First-principles data

α-cristobalite SiO2(101) surface with 4.9 single silanol groups per nm², band of the rock of CH3 bonded to C (2 modes per cell) at the reacting site after the step O-H* + Ru(EtCp)(dmpd) → O-Ru(EtCp)* + Hdmpd (dmpd = 2,4-dimethylpentadienyl), 1.6 nm² per periodic cell by r2SCAN+rVV10 (remark: not checked against measurements; the product may have lower forms) → IR intensity per cell with the field normal to the surface 0.1 km/mol
hydroxyl-terminated monoclinic HfO2(-111) with 2.3 terminal and 2.3 bridged OH per nm², band of the rock of CH3 bonded to N (the 2nd highest in wavenumber of 3 such; one mode per cell) at the reacting site after the step O-H* + SiMe2(NMe2)2 → O-SiMe2(NMe2)* + HNMe2, 1.3 nm² per periodic cell by PBEsol (remark: not checked against measurements; the product may have lower forms) → IR intensity per cell with the field normal to the surface 0.2 km/mol
otherwise H-passivated Si(001)-(2×1) surface, band of the antisymmetric Ge-H stretch of GeH3 bonded to Ge (4 modes per cell) at the reacting site after the step Ge2H6(g) → GeH3* + GeH3* (at neighbouring atoms of two dimers in one row (bare Ge and bare Ge)), 2.4 nm² per periodic cell by rev-vdW-DF2 (remark: not checked against measurements; the product may have lower forms) → IR intensity per cell with the field normal to the surface 25 km/mol
β-Si3N4(0001) surface terminated with 6.0 NH2 and 6.0 NH per nm², band of the symmetric N-H stretch of NH2 bonded to Si (2 modes per cell) at the reacting site after the step N-H* + Hf(NEtMe)4 → N-Hf(NEtMe)3* + HNEtMe, 1.5 nm² per periodic cell by PBEsol (remark: not checked against measurements; the product may have lower forms) → IR intensity per cell with the field normal to the surface 7.0 km/mol
otherwise H-covered 4H-SiC(000-1) with bilayer steps, band of the Si-H stretch of SiH3 bonded to Si (the higher in wavenumber of 2 such; one mode per cell) at the reacting site after the step SiH4(g) → SiH3* + H* (at an atom of a step's edge and the lower terrace's nearest (bare Si and bare C); with very narrow terraces), 2.6 nm² per periodic cell by PBEsol (remark: not checked against measurements; the product may have lower forms) → IR intensity per cell with the field normal to the surface 0.4 km/mol
hydroxylated bixbyite In2O3(111), with 3.4 bridging OH per nm², band of the bend of OH bonded to Hf and In (the lower in wavenumber of 2 such; one mode per cell) at the reacting site after the step O-H* + HfCl4 → O-HfCl3* + HCl, 1.8 nm² cell by PBEsol (remark: not checked against measurements; the product may have lower forms) → IR intensity per cell with the field normal to the surface 0.2 km/mol
hydroxylated α-Al2O3(0001), with 15.3 bridging OH per nm², band of the umbrella of CH3 bonded to O (mixed with the C-C stretch of CH bonded to two C; one mode per cell) at the reacting site after the step O-H* + Hf(MeCp)2Me(OMe) → O-Hf(MeCp)2(OMe)* + CH4, 1.4 nm² cell by r2SCAN+rVV10 (remark: not checked against measurements; the product may have lower forms) → IR intensity per cell with the field normal to the surface 0.0 km/mol
fluorinated wurtzite ZnO(10-10), with 11.9 F per nm², band of the antisymmetric Zn-F stretch of F bonded to three Zn (mixed with the skeletal bend at Zn bonded to four F and O; skeletal bend at Zn bonded to two F and two O; 12 modes per cell), 1.3 nm² cell by r2SCAN+rVV10 (remark: not checked against measurements; less sure, as it couples to atoms that were held) → IR intensity per cell with the field normal to the surface 17 km/mol
(0001) surface of AlN with three quarters of the outermost aluminum atoms bonded to OH and the remainder to H2O, band of the O-H stretch of hydrogen-bonded OH2 bonded to Al (the 2nd highest in wavenumber of 6 such; one mode per cell), 1.0 nm² per periodic cell by PBEsol (remark: not checked against measurements; the slab has an unscreened polarization field) → IR intensity per cell with the field normal to the surface 5.4 km/mol
clean Ge(001)-2×1, band of the bend of GeH bonded to three Ge (2 modes per cell) at the reacting site after the step Si2H6(g) → Si2H5* + H* (at neighbouring atoms of two dimers in one row (bare Ge and bare Ge)), 2.6 nm² cell by rev-vdW-DF2 (remark: not checked against measurements; the product may have lower forms) → IR intensity per cell with the field normal to the surface 0.2 km/mol
clean Ru(0001) surface, band of the Ru-O stretch of O bonded to Mo and Ru (mixed with the skeletal bend at Mo bonded to Cl, two O and three Ru; Mo-Cl stretch of Cl bonded to Mo; the higher in wavenumber of 2 such; one mode per cell) at the reacting site after the step MoO2Cl2 → MoO2Cl* + Cl*, 1.0 nm² per periodic cell by rev-vdW-DF2 (remark: not checked against measurements; the product may have lower forms) → IR intensity per cell with the field normal to the surface 22 km/mol